## CO2 (carbon dioxide) (P42/mnm)
optB86b-vdW results
theoretical VBM–CBM gap: 6.5 eV

## CoFe3Te4 (P2/m)
r²SCAN results
net magnetization: 0.0 Bohr magnetons per atom

## Al5Mo3Ti2 (C2/m)
r²SCAN results
mass density: 5.62 g/cm^3
energy relative to competing phases: 54 meV per atom
cohesive energy: 4.75 eV/atom
DOS at EF: 0.47 per eV per atom

## WNa4Se4S (P3)
r²SCAN results
mass density: 3.90 g/cm^3
energy relative to competing phases: 91 meV per atom
cohesive energy: 3.45 eV/atom
DOS at EF: 0.29 per eV per atom

## CuBa4N3 (P2/m)
r²SCAN results
mass density: 5.08 g/cm^3
energy relative to competing phases: 87 meV per atom
cohesive energy: 3.79 eV/atom
DOS at EF: 0.18 per eV per atom

## Bi2Sb2TeSe5 (P21/m)
r²SCAN+rVV10 results
incompressibility: 23 GPa

## W2ZrO7 (P21)
r²SCAN+rVV10 results
net magnetization: 0.0 Bohr magnetons per atom

## Hg2OS (P-1)
r²SCAN+rVV10 results
theoretical minimum direct energy gap: 0.87 eV

## FeTm4SbO10 (Pm)
r²SCAN+U results
incompressibility: 174 GPa

## GaSi5 (Pmma)
r²SCAN results
formation energy: 0.0 eV/atom

## Ni2Pd5Zn (I4/mmm)
r²SCAN results
maximum magnetic moment on an individual atom: 1.05 Bohr magnetons
saturation magnetization: 0.33 T
abs(P(EF)): 69 %
lowest energy among non-FM spin configurations, referenced to FM: 15 meV per magnetic atom

## Eu2Cs3Cl9 (P-3m1)
HSE06 results
theoretical VBM–CBM gap: 2.2 eV